Computed values

formula & symmetry & case & functional & min. optical phonon freq. at Γ (imag. as negative) [cm-1] \\
\hline
beta-Si3N4 & P63/m & -1% uniaxial strain along [1-100] & CHGNet 0.3.0 (machine-learned potential) & 135.0 \\